GeSi₃Sn₆ (R3m, #160) was studied in DFT-PBEsol, where its average volume per atom equals 29 Å^3/atom.
Within MACE-MPA-0 (machine-learned potential), Al₅FeHf (P4/mmm, #123) (ε_biax = -1.2% in the (110) plane) is found to have an average volume per atom of 16 Å^3/atom.
HgMgSe₂ (P-6m2, #187) was studied in PET-MAD-S 1.6 (machine-learned potential), where its average volume per atom equals 27 Å^3/atom.
CoIr₂PdSi₂ (P3m1, #156) (ε_biax = -3% in the (0001) plane) was studied in SOGGA, where its average volume per atom equals 13 Å^3/atom.
Within DFT-PBEsol, NbW₇ (P4/mmm, #123) is found to have an average volume per atom of 16 Å^3/atom.
Within DFT-r2SCAN, AsGa₃In₃Sb₅ (Pm, #6) is found to have an average volume per atom of 32 Å^3/atom.
Within PET-MAD-S 1.6 (machine-learned potential), CdSe₅Zn₄ (I-4m2, #119) is found to have an average volume per atom of 24 Å^3/atom.
Within DFT-PBEsol, AlBNa₂O₄ (I-4, #82) is found to have an average volume per atom of 10 Å^3/atom.